Crystal; Space group; System; Functional; Remark; Result
amorphous In2O3; -; O atom (neighbours In at 2.11 Å (which has 5 O), In at 2.15 Å (5 O), In at 2.27 Å (6 O), In at 2.36 Å (6 O)), defect-free, quenched sample 1, 1 eV broadening, energy scale calibrated to ZnO's measured peak; r²SCAN with a full core hole; "such values missed their lab check; a learned potential made the glass"; "onset of the O K-edge absorption (where the cross-section reaches 0.25 Mb) 531.47 eV; centroid of the O K-edge absorption (over 528 to 548 eV) 538.02 eV; peak energy of the O K-edge absorption (1st of 3 peaks) 533.0 eV; peak energy of the O K-edge absorption (2nd of 3 peaks) 537.7 eV; peak energy of the O K-edge absorption (3rd of 3 peaks) 543.1 eV"
the reaction CNH2* → NH2* + C* on Si-terminated PtSi(011) (axes b < a < c); -; -; optB88-vdW//rev-vdW-DF2; "not checked against measurements; the surface itself rearranges"; reaction energy (each species adsorbed separately) 0.26 eV
single W adatom on one layer of pseudomorphic Au on Ru(0001); -; -; transition-state theory on r²SCAN+rVV10; "not checked against measurements; the adatom is metastable, as it's lower once it enters or rearranges the surface; functionals disagree on its spin; the added element's arrangement is assumed; only a scale, as the barrier is under 3 kT"; "rate per path of hopping in the easiest direction (250 °C) 1.3e+11 s⁻¹; rate per path of hopping in the easiest direction (400 °C) 2.5e+11 s⁻¹"
YAG (Y3Al5O12); Ia-3d; Mg on Y's site; DD-RSH-CAM; this method missed its lab check; "highest stable charge 3 e; lowest stable charge -1 e"